DFT results

Formula, System, Theory, Remark, Result
amorphous InGaZnO4 (cooled at 3 K/ps), "O atom (bonded to 4 In at 2.09 to 2.39 Å), defect-free, quenched sample 3", r2SCAN meta-GGA, such values missed their lab check; a learned potential made the glass, quadrupole coupling C_Q of ¹⁷O 2.43 MHz; field-gradient asymmetry η 0.69
amorphous SiO₂ slab terminated with OH at an areal density of 4.1 nm⁻², "etch step (*O)2SiCl2 + HCl(g) + H2O(g) → (*O)SiCl3 + *OH + H2O(g) (HCl breaking the Si-O back bond, with H2O as the proton's relay; once the site has reacted with 1 HCl), at the Si that starts bonded to O at 1.60, O at 1.61, Cl at 2.02 and Cl at 2.04 Å, whose 1.61 Å bond breaks, 1.45 nm² cell", HSE06-D3(BJ)//r2SCAN+rVV10 with a CCSD(T) cluster correction, "r2SCAN+rVV10 missed its lab check on barriers; one patch of a glass that a learned potential made; one site of one small amorphous model; the surface is metastable, as it has a lower form", "activation barrier (from the adsorbed state) 1.08 eV; transition-state energy (relative to the separated reactants) 0.09 eV; reverse barrier (from the adsorbed products) 0.59 eV; overall barrier (largest rise from any state to a later one, desorption included) 1.08 eV"